First-principles data

Compound & Symmetry & Case & Method & Remark & Result \\
\hline
Zr$_{2}$Ta$_{3}$Si$_{4}$ & P2$_{1}$/c & (010) facet, 13.6 Å film & MACE-MPA-0 (machine-learned potential) & - & γ$_{surf}$ 2.4 J m⁻² \\
SrMg$_{4}$La$_{5}$ & P4/mmm & Zr$_{La}$ center (8-fold site), 1 in 20 & MVS & - & density of states within about 0.4 eV of the Fermi energy 1.005 states/eV per atom \\
ordered GeS$_{0.4}$Se$_{0.2}$Te$_{0.4}$ & Cm & (010) facet, 7.9 Å film & HSE06 hybrid DFT & - & ionisation energy 5.0 eV \\
Mg2Mo3O8 & P63mc & Sn substituting for Mg (6-fold site), 1 in 4 & r2SCAN meta-GGA & doubtful: a label or description may not fit the structure that was computed & lattice parameter along the a axis 5.763 Å; lattice constant c 10.45 Å; mean dopant–neighbour distance over the 6 closest atoms 2.091 Å; relative change in volume per atom 1.439 % \\
TaSe$_{2}$H & R3m & - & DFT-LDA & - & theoretical band gap E$_{g}$ 1.4 eV \\
ordered AgInSe$_{0.75}$S$_{1.25}$ & P1 & - & WC & - & theoretical band gap E$_{g}$ 0.4 eV \\
CoPt$_{4}$ & I4/m & (110) facet, 8.6 Å film & r2SCAN meta-GGA & - & density of states within about 0.2 eV of the Fermi energy 1.187 states/eV per atom; spin polarization near E$_{F}$ -18.01 %; maximum atom-resolved spin moment 2.217 Bohr magnetons \\
La$_{2}$Ni$_{4}$GeP$_{3}$ & Cmm2 & As$_{P}$ center (site 3 of 3), 1 in 9 & MACE-MPA-0 (machine-learned potential) & - & substitution energy 0.5 eV \\